compound; method; result
silicon atom hopping along the O-Si⁴⁺-O linkage in model A of the amorphous SiO2 network (around site 30, Si-O-Si bond angles of 127° and 132°); r²SCAN (CP2K, relaxed, arrangements: 3); reaction energy of the hop 1.25 eV
chemisorbed oxygen on W(110) dosed at 350 K with 1.35 L of O2; kinetic Monte Carlo on BEEF-vdW (VASP); Θ(O) 0.30 ML
a Σ9(221) grain boundary in Co with N in hole 1; DFT (r2SCAN); "grain boundary segregation energy per defect -0.67 eV; volume expansion per unit boundary area 0.425 Å"
a Σ19(331) grain boundary in Ir with its roomy atom taken out; DFT (r2SCAN); "volume expansion per unit boundary area 0.322 Å; grain boundary specific resistivity 0.646 fΩ m²"
Ga for Si in plane 3 (site 1, with 2 Ge and 2 Si as neighbours) at a contact of amorphous Ti0.50(Si,Ge)0.50 on Si0.5Ge0.5, sample 3; r²SCAN (VASP, relaxed, cells: 2); "segregation energy with respect to a bulk site -0.45 eV; change in electron barrier height (ΔΦ_B,n) 0.238 eV; dopant-induced volume change ΔV -3.66 Å³"
chemisorbed oxygen on Ti(0001) dosed at 400 K with 143 L of O2; kinetic Monte Carlo on r²SCAN (VASP); Θ(O) 0.88 ML
oxygen adsorbed on a single atomic layer of molybdenum on tungsten (110) after a dose of 114 langmuir of O2 at 400 kelvin; r²SCAN (VASP, runs: 128); "E_ads of the last O atoms -3.40 eV; integral adsorption energy per O atom -4.11 eV"
substitutional aluminum impurity at the Si0.5Ge0.5/amorphous Ti0.50(Si,Ge)0.50 junction (sample 10, atomic plane 1, germanium site 2, adjacent to 3 titanium, 2 germanium and 1 silicon atoms); r²SCAN (VASP, relaxed); "segregation energy with respect to a bulk site -0.28 eV; change in electron barrier height (ΔΦ_B,n) 0.088 eV; dopant-induced volume change ΔV -1.35 Å³"